DFT results

- AgCuHgGeTe₄ (I4̄), Ga(Hg) defect, 1 in every 5 substituted: MACE-MPA-0 (machine-learned potential) substitution energy -0.2 eV
- GaVO₄ (Cmcm), Nb(V) defect, 1 in every 6 substituted: HSE substitution energy -0.4 eV
- Ga₃Se₂S (P3m1), P(Se) defect (site 4 of 4), 1 in every 12 substituted: LDA (remark: doubtful: it includes the strain energy of another functional's geometry) substitution energy 1.5 eV
- TiTa2W5 (I4/mmm), Mn substituting for Ti, 1 in 4: r²SCAN substitution energy 0.6 eV
- ScNbPd14 (P4/mmm), Pt substituting for Pd (site 2 of 5), 1 in 28: HSE substitution energy 0.1 eV
- HfTi₇C₂N₂ (Pmm2), Si(C) defect (site 2 of 2), 1 in every 8 substituted: HSE substitution energy 2.8 eV
- NaICl2 (P63/mmc), Se substituting for I, 1 in 8: GGA-PBEsol substitution energy 1.5 eV
- In₂Al₅P₂As₅ (Cm), Hg(In) defect (next to 4 As), 1 in every 6 substituted: optB88-vdW (remark: doubtful: it includes the strain energy of another functional's geometry) substitution energy 1.2 eV
- MgRhGa (P31m), Cd(Mg) defect, 1 in every 9 substituted: r²SCAN substitution energy 0.6 eV
- hexagonal InGaO₃ (P6₃/mmc), Y(In) defect, 1 in every 6 substituted: LDA (remark: doubtful: it includes the strain energy of another functional's geometry) substitution energy -4.9 eV
- Sr₂VN₃ (C2/c), Sn(V) defect, 1 in every 4 substituted: r²SCAN substitution energy 6.1 eV
- Zr₄InN₃ (P6₃/mmc), C(N) defect (site 2 of 2), 1 in every 18 substituted: HSE substitution energy 1.2 eV
- Y₂RhSi₃ (P6₃/mmc), Hf(Y) defect (next to 12 Si), 1 in every 8 substituted: OFR2 (remark: doubtful: it includes the strain energy of another functional's geometry) substitution energy 1.1 eV
- YScPt₄Al₂ (P6̄m2), Ni(Al) defect, 1 in every 8 substituted: PET-OMat-S (machine-learned potential) substitution energy 1.7 eV
- Ti₆Pt₇Al₁₆ (Fm3̄m), Ga(Al) defect (13-fold site), 1 in every 16 substituted: r²SCAN substitution energy 0.6 eV
- InGaB2P4 (Amm2), Hf substituting for In, 1 in 4: GGA-PBEsol substitution energy -0.5 eV